MACE-MPA-0 (machine-learned potential) gives MoCoSi4 [R-3m] an elastic modulus C44 of 113.8 GPa, a Hill-averaged Poisson ratio of 0.308, a longitudinal wave velocity of the polycrystalline aggregate of 6.519 km/s, an isotropic aggregate VS of 3.436 km/s and a Debye temperature ΘD from the average sound velocity of 474.3 K.
PET-OMat-S (machine-learned potential) gives tetragonal AgCo4 [I4/m, tetragonal] an elastic modulus C44 of 94.89 GPa, a Hill-averaged Poisson ratio of 0.334, a longitudinal wave velocity of the polycrystalline aggregate of 5.068 km/s, an isotropic aggregate VS of 2.528 km/s and a Debye temperature ΘD from the average sound velocity of 366.2 K.